{"formula": "In2O3 (amorphous)", "case": "reaction In-O + HCl → In-Cl + H-O of one molecule with one In-O bond, isolated glass, no molecule, typical In–O bond 2.27 Å, attacked In with 5 O, leaving O bonded to 4 In, angles to the bond 89°, 92° and 115°", "xc": "r²SCAN+rVV10", "remark": "a learned potential made the glass", "Bader charge of the attacked In [e]": 1.91, "Bader charge of the leaving O [e]": -1.26}